r2SCAN ΔSCF on r2SCAN+rVV10 geometries run on hydroxylated (001) surface of anatase TiO2 with 4.7 terminal OH groups per nm², N atom (bonded to 2 H and C, and to Ti of the surface) of intact adsorbed aniline, coverage 0.78 per nm² (remark: not checked against measurements; the real surface's full reconstruction is left out) finished: N 1s core-level shift (CLS) referenced to N bonded to 2 H and C in a free aniline molecule = 0.37 eV, initial-state part of the N 1s shift (relative to N bonded to 2 H and C in gaseous aniline) = 1.91 eV, final-state (screening) part of the N 1s shift (relative to N bonded to 2 H and C in gaseous aniline) = -1.54 eV